Calculated properties

The (11-20) surface plane of Ac1 S1 (space group P-6m2, hexagonal) was studied in r2SCAN+rVV10, where its surface energy γ equals 0.99 J m-2.